{"compound": "wurtzite GaN", "space_group": "P63mc, hexagonal", "system": "defect pair of P on the N site and a F interstitial defect (P(N)–F(i)), charge +1, Cs symmetry, local vibrational mode: the highest of 4, shared by the defect's F and P", "method": "r2SCAN", "remark": "may lie within the host's longitudinal optical band", "KE(defect F)/KE(mode)": 0.49, "KE(defect P)/KE(mode)": 0.16, "squared amplitude of the normalized mass-weighted eigenvector on a nearby N atom (larger value of 2 such atoms)": 0.12, "fraction of the mode's kinetic energy on a nearby N atom (smaller contribution of 2 such atoms)": 0.11, "tilt of the defect F atom's oscillation direction away from the c-axis [°]": 20}
{"compound": "hexagonal La2O3", "space_group": "P-3m1", "system": "interstitial H, charge -1, D3d symmetry, local vibrational mode: the highest of 3, 2-fold degenerate", "method": "r2SCAN", "KE(defect H)/KE(mode)": 0.94}
{"compound": "zinc blende InP", "space_group": "F-43m, cubic", "system": "defect pair of Mg on the In site and Si on the In site (Mg(In)–Si(In)), charge 0, Cs symmetry, local vibrational mode: the 10th highest of 12 found about its light atoms, in a phonon gap", "method": "r2SCAN", "remark": "further local modes may be missing", "KE(defect Si)/KE(mode)": 0.20, "fraction of the mode's kinetic energy on a P atom 2.32 Å from the defect's Si atom (larger fraction of 2 such atoms)": 0.16, "kinetic energy fraction of the mode localized on the smaller contributor of the 2 P neighbors at 2.32 Å from the defect Si": 0.11, "KE(defect Mg)/KE(mode)": 0.07, "fraction of the mode's kinetic energy on a P atom 2.51 Å from the defect's Mg atom (larger fraction of 2 such atoms)": 0.03, "fractional contribution to the mode kinetic energy from a P neighbour 2.31 Å away from the Si of the defect": 0.03}